DFT results

* gas-phase ligand exchange Ir(Me-amd)(CO)2 + Al(CH3)3 → Ir(CH3)(CO)2 + Al(Me-amd)(CH3)2, Me-amd: N,N'-dimethylacetamidinate: transition-state theory with Eckart tunneling on ωB97M-V//ωB97X-D3(BJ) (remark: not checked against measurements; one step's saddle wasn't found in DFT; overstated, as the saddle lies below the reactants; the pair may be trapped as a complex) log10 of the per-collision reaction probability at 100 °C in the high-pressure limit -3.7, log10 of the per-collision reaction probability at 200 °C in the high-pressure limit -3.8, log10 of the per-collision reaction probability at 300 °C in the high-pressure limit -4.3, log10 of the per-collision reaction probability at 400 °C in the high-pressure limit -4.5
* gas-phase ligand exchange Cu(iPr-amd) + SiH2Cl2 → CuCl + SiH2ClN(C(CH3)(NCH(CH3)2))(CH(CH3)2), iPr-amd: N,N'-diisopropylacetamidinate: transition-state theory with Eckart tunneling on ωB97M-V//ωB97X-D3(BJ) (remark: not checked against measurements; a lower saddle may exist; overstated, as the saddle lies below the reactants; the pair may be trapped as a complex) log10 of the per-collision reaction probability at 100 °C in the high-pressure limit -1.1, log10 of the per-collision reaction probability at 200 °C in the high-pressure limit -2.2
* gas-phase protolysis Mo(CH2CHCH2)Cp(CO)2 + (CH3)2NNH2 → Mo(CH3N(CH3)NH)Cp(CO)2 + CH3CHCH2: transition-state theory with Eckart tunneling on ωB97M-V//ωB97X-D3(BJ) (remark: this method missed its lab check on rates) log10 of the per-collision reaction probability at 100 °C in the high-pressure limit -22.5, log10 of the per-collision reaction probability at 200 °C in the high-pressure limit -19.2, log10 of the per-collision reaction probability at 300 °C in the high-pressure limit -16.9, log10 of the per-collision reaction probability at 400 °C in the high-pressure limit -15.3
* the gas-phase ligand exchange Rh(Me-amd)(CO)2 + Si2H6 → RhH(CO)2 + CH3NC(CH3)N(CH3)SiH2SiH3, Me-amd: N,N'-dimethylacetamidinate: transition-state theory with Eckart tunneling on ωB97M-V//ωB97X-D3(BJ) (remark: not checked against measurements) log10 of the per-collision reaction probability at 100 °C in the high-pressure limit -11.6, log10 of the per-collision reaction probability at 200 °C in the high-pressure limit -10.4, log10 of the per-collision reaction probability at 300 °C in the high-pressure limit -9.6, log10 of the per-collision reaction probability at 400 °C in the high-pressure limit -9.0
* gas-phase oxidative addition Rh(hfac)(CO)2 + N2H4 → Rh(hfac)(NH2)2(CO)2, hfac: hexafluoroacetylacetonate: transition-state theory with Eckart tunneling on ωB97M-V//ωB97X-D3(BJ) (remark: this method missed its lab check on rates; spin-contaminated; may be far slower at low pressure) log10 of the per-collision reaction probability at 100 °C in the high-pressure limit -32.9, log10 of the per-collision reaction probability at 200 °C in the high-pressure limit -27.1, log10 of the per-collision reaction probability at 300 °C in the high-pressure limit -23.2, log10 of the per-collision reaction probability at 400 °C in the high-pressure limit -20.4
* gas-phase ligand exchange Rh(CH2CHCH2)3 + Al(N(CH3)2)3 → Rh(CH2CHCH2)2(N(CH3)2) + Al(CH2CHCH2)(N(CH3)2)2: transition-state theory with Eckart tunneling on ωB97M-V//ωB97X-D3(BJ) (remark: not checked against measurements; in ωB97M-V at 300 °C it's limited by the products' separation, so only an upper bound) log10 of the per-collision reaction probability at 100 °C in the high-pressure limit -20.4, log10 of the per-collision reaction probability at 200 °C in the high-pressure limit -15.8, log10 of the per-collision reaction probability at 300 °C in the high-pressure limit -12.8, log10 of the per-collision reaction probability at 400 °C in the high-pressure limit -11.0
* the gas-phase ligand exchange Rh(hfac)(CO)2 + BH3 → RhH(CO)2 + BH2OC(CF3)(CHC(CF3)(O)), hfac: hexafluoroacetylacetonate: transition-state theory with Eckart tunneling on ωB97M-V//ωB97X-D3(BJ) (remark: not checked against measurements; one step's saddle wasn't found in DFT; overstated, as the saddle lies below the reactants) log10 of the per-collision reaction probability at 100 °C in the high-pressure limit -0.8, log10 of the per-collision reaction probability at 200 °C in the high-pressure limit -1.6, log10 of the per-collision reaction probability at 300 °C in the high-pressure limit -2.1, log10 of the per-collision reaction probability at 400 °C in the high-pressure limit -2.4
* vapor-phase ligand metathesis of TaH2(CH3)Cl2 with SiH4 giving TaH3Cl2 and SiH3CH3: transition-state theory with Eckart tunneling on ωB97M-V//ωB97X-D3(BJ) (remark: not checked against measurements) log10 of the per-collision reaction probability at 100 °C in the high-pressure limit -17.0, log10 of the per-collision reaction probability at 200 °C in the high-pressure limit -14.4, log10 of the per-collision reaction probability at 300 °C in the high-pressure limit -12.7, log10 of the per-collision reaction probability at 400 °C in the high-pressure limit -11.5